Computed values

- amorphous InGaZnO4 of low density (4.75 g/cm³), Ga atom (with a share of the trapped electrons; neighbours O at 1.87, 1.89 and 1.94 Å; nearest metal Ga at 2.42 Å; 3.14 Å from the defect) at interstitial H (charge -1; as a hydroxyl; nearest metals Ga at 2.4 Å, Zn at 2.6 Å, In at 2.6 Å, Ga at 3.0 Å and Ga at 3.1 Å): LAK ΔSCF on r2SCAN geometries (remark: not checked against measurements; a learned potential made the glass; metals trap two of the electrons, and in HSE06 such forms are almost never as stable as charge +1; includes a lasting rearrangement of the glass; without the cell's charged background, about 0.2 eV higher per unit of positive charge) core-level Ga 2p binding-energy shift (relative to its element's mean in the defect-free film) -0.56 eV
- dipolar dissociation (DD) channel e⁻ + CoOCl<sub>2</sub> → O⁻ + [CoCl<sub>2</sub>]⁺ + e⁻ (gas phase): PBE0-D3(BJ)//ωB97X-D3(BJ) (remark: not checked against measurements) thermochemical threshold energy at 0 K 10.69 eV
- single Zn atom on freestanding 1H-WSe<sub>2</sub> monolayer with two adjacent Se vacancies in the top Se layer, adsorption site on approach from below: r2SCAN+rVV10 Bader charge of Zn 0.05 e, Hirshfeld moment of Zn 0.00 μB, net spin moment 0 μB, shortest Zn-Se distance 3.41 Å
- SiN* → N* + Si* on Al-terminated Al<sub>3</sub>Ta(110): RPBE//rev-vdW-DF2 (remark: not checked against measurements) reaction energy (each species adsorbed separately) 0.82 eV
- AlEt2Cl adsorbed on α-cristobalite SiO2(101) with 4.9 single silanols per nm², molecularly adsorbed at 0.61 per nm²: r2SCAN+rVV10 (remark: this method missed its lab check; counts from the monomer, though the vapour can be largely dimers) adsorption energy (negative if bound) -1.56 eV
- amorphous HfO2 with 6.7 F per nm², ligand transfer F* + Zn(CH3)2 → CH3* + ZnF(CH3), which hands CH3 to a top Hf atom (originally bonded to 5 F and 1 O), 1.19 nm² cell: ωB97M-V//r2SCAN+rVV10 (remark: r2SCAN+rVV10 missed its lab check on barriers; a higher saddle may lie on the way; a lower path may exist; one patch of a glass that a learned potential made; the barrier may be largely the molecule's release from another site; the surface is metastable, as it has a lower form) activation barrier (from the adsorbed state) 1.20 eV, transition-state energy (relative to the separated reactants) 0.24 eV, reverse barrier (from the adsorbed products) 0.24 eV, overall barrier (largest rise from any state to a later one, desorption included) 2.12 eV
- bixbyite In2O3 (Ia-3), vacancy of In, in its lowest form at each charge: HSE06 (remark: the supercell may bias an open shell's anisotropy; its two charges lie on unlike sites or axes; not checked against measurements) transition level above the valence band top at a hydrostatic volume change of -1.5% (0/-3) 2.132 eV, transition level above the valence band top at a hydrostatic volume change of +1.5% (0/-3) 2.057 eV, transition level above the valence band top at -2% biaxial strain in the (001) plane in the most favourable orientation (0/-3) 2.125 eV, transition level above the valence band top at +2% biaxial strain in the (001) plane in the most favourable orientation (0/-3) 2.038 eV, transition level above the valence band top at -1% strain under uniaxial stress along [110] in the most favourable orientation (0/-3) 2.111 eV, transition level above the valence band top at +1% strain under uniaxial stress along [110] in the most favourable orientation (0/-3) 2.088 eV
- amorphous GaZnO_x (Ga/Zn = 1/1), Ga atom (bonded to 4 O; 3.30 Å from the defect) at interstitial H (charge -1; as a hydroxyl; nearest metals Ga at 2.3 Å, Zn at 2.5 Å, Zn at 2.8 Å, Zn at 2.9 Å and Zn at 3.0 Å): LAK on r2SCAN geometries (remark: such values missed their lab check; a learned potential made the glass; metals trap two of the electrons, and in HSE06 such forms are almost never as stable as charge +1; includes a lasting rearrangement of the glass) quadrupole coupling C_Q of ⁷¹Ga -16.8 MHz
- pristine (010) facet of Pnma NiSi (smallest lattice constant b), Cl atom (in Cl2HSi; bonded to Si, and to Ni of the surface) of reacted SiHCl3 (split into Cl2HSi (on Ni and Si) and Cl (on Si)), 0.89 nm⁻² coverage: r2SCAN ΔSCF on r2SCAN+rVV10 geometries (remark: not checked against measurements; the thin slab distorts; the surface is metastable, as it has a lower form; other products may be lower) core-level Cl 2p3/2 binding-energy shift (relative to Cl bonded to Si in gaseous SiHCl3, after adding the adsorbate-free surface's work function) -2.30 eV, initial-state part of the Cl 2p3/2 shift (relative to Cl bonded to Si in gaseous SiHCl3, after adding the adsorbate-free surface's work function) 0.26 eV, final-state (screening) part of the Cl 2p3/2 shift (relative to Cl bonded to Si in gaseous SiHCl3, after adding the adsorbate-free surface's work function) -2.56 eV
- an extra Pb atom in amorphous Si3N4, charge +2, Fermi level at mid-gap, mean over cells' lowest sites: PBEsol on r2SCAN geometries (remark: not checked against measurements; a learned potential made the glass; the guest binds to a flaw of the glass in some cells) solution energy (against bulk Pb) 2.24 eV, solution energy (against a free Pb atom) -1.11 eV
- Ru at the Σ13 (431)[-111] symmetric tilt grain boundary in fcc Cu, 1 solute atom per 0.98 nm²: r2SCAN (remark: not checked against measurements) free-surface segregation energy from a substitutional site in bulk Cu (negative if bound) (solute left where the cleavage finds it) 0.41 eV
- H<sub>2</sub>PO<sub>4</sub>⁻-mediated Si–O bond scission in the SiO<sub>2</sub> model cluster Si(OSiH<sub>3</sub>)F<sub>2</sub>-OSiH<sub>3</sub> in water, with 3 extra explicit water molecules and 1 M etchant, via an associative route: ωB97M-V/SMD//B3LYP-D4 (remark: this method missed its lab check; in ωB97M-V/SMD it lies below a neighboring minimum, so is no barrier from that side) Gibbs energy of the first transition state relative to the separated reactants (Si-O forms, 25 °C) 18.0 kJ/mol, Gibbs energy of the third transition state relative to the separated reactants (H transfer, 25 °C) 33.7 kJ/mol, Gibbs energy of the fourth transition state relative to the separated reactants (H transfer, 25 °C) 30.9 kJ/mol
- reaction SiClCH3* → SiCH3* + Cl* on Si-terminated ZrSi2(021) (axes c < a < b): rev-vdW-DF2 Si-Cl distance in the transition state (breaking bond) 2.66 Å, magnitude of the transition state's imaginary frequency (rigid slab) 132 cm-1, net Bader charge on the adsorbate in the transition state -0.55 e, zero-point correction to the forward barrier -0.02 eV
- gas-phase abstraction Ru(PhEt)(chd) + CH3 → Ru(cyclo[CH2CHCHCHCHCH])(PhEt) + CH4, PhEt: ethylbenzene, chd: 1,3-cyclohexadiene: PW6B95-D3(BJ)//ωB97X-D3(BJ) (remark: the same calculation in ωB97M-V missed its lab check on transition metals' reaction enthalpies) reaction enthalpy at 298 K -91.6 kJ/mol
- gas-phase oxygen transfer Ru(tmm)(CO)2 + N2O → RuO(tmm)(CO)2 + N2, tmm: trimethylenemethane: ωB97M-V//ωB97X-D3(BJ) (remark: this method missed its lab check on activation energies) activation enthalpy at 298 K (from separated reactants, triplet path) 173.9 kJ/mol
- beta-silicon nitride (P6<sub>3</sub>/m), substitutional C impurity at the Si site paired with a substitutional C impurity at the N site, charge -3, C1 symmetry, local vibrational mode: the 2nd highest of 2 found about its light atoms, in a phonon gap: r2SCAN (remark: its lab check passed, but had no case like this; further local modes may be missing; may lie within the host's longitudinal optical band) isotope shift of the harmonic wavenumber (¹³C in place of ¹²C at both of the defect's C) -11.4 cm-1
- isolated system of one neutral sulfur atom and one neutral calcium atom, energy: CM frame, scattering: classical, potential: repulsive part, state: lowest found: scalar-relativistic PBE0 (remark: not checked against measurements) momentum-transfer cross section (at 100 eV) 3.38 Å², momentum-transfer cross section (at 300 eV) 1.96 Å², momentum-transfer cross section (at 1000 eV) 0.865 Å², momentum-transfer cross section (at 3000 eV) 0.376 Å²
- tetragonal Al<sub>3</sub>Nb (niobium trialuminide) (I4/mmm), Nb-on-Al antisite, multiplicity 2, point symmetry D_4h, Strukturbericht D0_22: r2SCAN relaxation volume (108-site supercell) 5.6 Å³, Bader charge of the antisite Nb atom 0.18 e
- Si (silicon), substitutional Ta impurity, electrically neutral, paramagnetic with 1 unpaired e⁻: HSE06 (remark: rough, as its electronic state depends on the k-points) on-site force constant of Ta (softest direction) 14.5 eV/Å², on-site force constant of Ta (intermediate direction) 14.7 eV/Å², on-site force constant of Ta (stiffest direction) 15.1 eV/Å²
- a free-standing (112) film of 8 cation layers cut from tetragonal (P42/nmc) ZrO2, indexed on a 3.6 × 3.6 × 5.2 Å cell, with 3 H2O taken up on each face per 37 Å² cell: LDA on r2SCAN+rVV10 geometries (remark: the same calculation in r2SCAN+rVV10 missed its lab check; it may have no barrier to the lower form; only metastable) surface energy (mean of both faces, relative to the crystal and free H2O at 0 K) -0.5 J/m², energy change from the bare film (per H2O taken up, negative if favorable) -1.744 eV
- gas-phase reaction Mo(cyclo[CH2CHCHCHCHCHCH])(CO)2 + SiF(OH)(OSiH3)2 → MoH(cyclo[CH2CHCHCHCHCHCH])(OSiF(OSiH3)2)(CO)2, second reactant: a molecular model of a silanol beside a fluoride; surface modeled: silica: PBE0-D3(BJ)//ωB97X-D3(BJ) (remark: not checked against measurements) activation enthalpy at 298 K (from separated reactants, singlet path) -20.4 kJ/mol
- pristine Ru(0001), band of the C-C stretch of CH3 bonded to C (mixed with the skeletal bend at Ru bonded to C and 9 Ru; one mode per cell) at the reacting site before the step Et* + H* → C2H6 (earlier: C2H6 dissociates at a bond to H), in-plane cell area of 1.0 nm²: rev-vdW-DF2 (remark: such values missed their lab check in r2SCAN+rVV10) harmonic wavenumber 951 cm-1
- monoclinic (P21/c) ZrO2 with Ti on 6.25% of the cation sites, stress-free, one quasi-random Zr30Ti2O64 cell: PBEsol (remark: not checked against measurements) shortest edge of the pseudocubic cell 5.108 Å, middle edge of the pseudocubic cell 5.190 Å, longest edge of the pseudocubic cell 5.286 Å
- the aqueous cleavage of the Si-Si bond of SiH3-SiH3 (a cluster model of silicon) by acid hydrolysis with H3O⁺, 3 further explicit waters, etchant at 1 mol/L, direct path with no adduct: ωB97M-V/SMD//B3LYP-D4 (remark: this method missed its lab check; the change with temperature is unreliable; probably too high, as the hydronium must stay beside the bond) Gibbs energy barrier at 80 °C (largest rise from the reactants or any minimum reached first) 182.3 kJ/mol, log10 of the Eyring rate per bond in s⁻¹ (80 °C, 1 mol/L of etchant) -14.1, Gibbs energy barrier at 160 °C (largest rise from the reactants or any minimum reached first) 196.3 kJ/mol, log10 of the Eyring rate per bond in s⁻¹ (160 °C, 1 mol/L of etchant) -10.7
- N on O's site in amorphous Ga-Zn oxide (Ga:Zn = 5:1), at an O site originally bonded to Ga at 1.86 Å, Ga at 1.89 Å, Ga at 1.98 Å: DD-PBE0 (remark: a learned potential made the glass; not checked against measurements, and a related check on crystals missed; one site in one model; may include the glass's own relaxation) transition level below conduction band (+1/-1) 2.32 eV, transition level above valence band (+1/-1) 2.32 eV
- gas-phase dissociative ionization e⁻ + Zn(NMe2) → Zn + NMe2⁺ + 2 e⁻: CCSD(T)//ωB97X-D3(BJ) (remark: not checked against measurements; a ground state's spin is unsure; the ion is taken intact, though it has a lower isomer) thermochemical threshold energy at 0 K 9.47 eV
- an isolated pair of neutral Ge and Rb atoms, lowest electronic state found, relative to the separate atoms: scalar-relativistic Hartree-Fock (remark: not checked against measurements) interaction energy (0.3 Å apart) 7685.8 eV, interaction energy (0.35 Å apart) 5158.3 eV, interaction energy (0.4 Å apart) 3614.9 eV, interaction energy (0.45 Å apart) 2575.5 eV, interaction energy (0.5 Å apart) 1888.4 eV, interaction energy (0.6 Å apart) 1077.2 eV
- CH<sub>3</sub>N(C)CH<sub>2</sub>CH* → CH<sub>3</sub>N(C)CH<sub>2</sub>C* + H* on Al/Co-terminated CoAl(110): harmonic transition-state theory on optB88-vdW//rev-vdW-DF2 (remark: the same calculation in rev-vdW-DF2 missed its lab check on barriers; the program warned about an electronic state) log10 of the forward rate constant in s⁻¹ (200 °C) 12.5, log10 of the forward rate constant in s⁻¹ (300 °C) 12.7, log10 of the forward rate constant in s⁻¹ (400 °C) 12.8, log10 of the backward rate constant in s⁻¹ (300 °C, per site at unit coverages) 6.4
- gaseous BHBr2, name: dibromoborane: ωB97M-V without VV10//ωB97X-D3(BJ) (remark: not checked against measurements) mean static electronic polarizability 8.59 Å³
- reaction of [Hf(OH)<sub>4</sub>(H<sub>2</sub>O)<sub>2</sub>] with NH<sub>3</sub> in water to give [Hf(NH<sub>3</sub>)(OH)<sub>4</sub>(H<sub>2</sub>O)] and H<sub>2</sub>O: ωB97M-V/C-PCM//B3LYP-D4 with no outer waters (remark: not checked against measurements, and ωB97M-V/SMD's mean absolute error on binding constants is 8.1 log units) log10 of the equilibrium constant at 25 °C 3.0
- 0.25 ML O(fcc)/Ir(111)-(2×2), Cl atom (bonded to Ir of the surface) of adsorbed atomic Cl, 0.98 nm⁻² coverage: r2SCAN on r2SCAN+rVV10 geometries Bader charge of Cl (ground state) -0.38 e, Bader charge of Cl (with the core hole, counting its charge) 0.07 e, adsorbate's gain of Bader electrons with the core hole (which overstates the charge transfer) 0.56
- MoCl4 adsorbed on Mo(110) precovered with 10.7 O per nm², 1.12 nm² cell: r2SCAN+rVV10//rev-vdW-DF2 (remark: the same calculation in rev-vdW-DF2 missed its lab check on clean surfaces; it may split as it lands; a ligand has nearly left the adsorbed molecule; an adsorbed state may be short-lived; the layer has a lower arrangement that the search missed) change in adsorption energy from the clean surface (positive if weaker) 2.92 eV